{"formula": "Be(BF4)2", "sg": "P-4", "xc": "HSE", "theoretical smallest direct gap [eV]": 10.97}
{"formula": "FeLiO2", "sg": "#92", "xc": "r²SCAN+U", "largest site-resolved magnetic moment [μB]": 3.71, "Js [T]": 0.00, "E(lowest non-FM order) − E(FM) [meV per magnetic atom]": -261.8, "measured": "FeLiO2 (tetragonal, I41/amd): ordered moment 4.5 μB (for Fe, 77 K)"}
{"formula": "InNZr3", "sg": "#221", "xc": "GGA-PBE", "net magnetization [Bohr magnetons per atom]": 0.00}
{"formula": "CuLi3MnP2", "sg": "#129", "xc": "r²SCAN", "largest site-resolved magnetic moment [μB]": 3.79, "Js [T]": 0.00, "E(lowest non-FM order) − E(FM) [meV per magnetic atom]": -496}
{"formula": "Ca3La2Si10", "sg": "R-3m", "xc": "r²SCAN", "D_calc [g/cm3]": 3.27, "energy of cohesion [eV/atom]": 4.53, "DOS at EF [per eV per atom]": 0.306}
{"formula": "vacancy-ordered double perovskite Br6Cs2Hf", "sg": "#225", "xc": "r²SCAN", "optical dielectric constant calculated with r2SCAN": 3.31}
{"formula": "Cu2O4PdSr", "sg": "#123", "xc": "r²SCAN", "net magnetization [Bohr magnetons per atom]": 0.01}
{"formula": "Bi2Mn2Se5", "sg": "P-3m1", "xc": "r²SCAN+rVV10", "net magnetization [Bohr magnetons per atom]": 0.00}
{"formula": "LiNbO3-type O3TiZn", "sg": "#161", "xc": "r²SCAN", "mean atomic volume [A^3/atom]": 10.3}
{"formula": "Co2FeNb", "sg": "#225", "xc": "r²SCAN", "net magnetization [Bohr magnetons per atom]": 1.61}
{"formula": "ThCl2F2", "sg": "C2/m", "xc": "r²SCAN", "mean atomic volume [A^3/atom]": 22.1}
{"formula": "GeMn3O12Pr4", "sg": "#2", "xc": "HSE", "remark": "4f levels left out", "theoretical band gap [eV]": 1.83}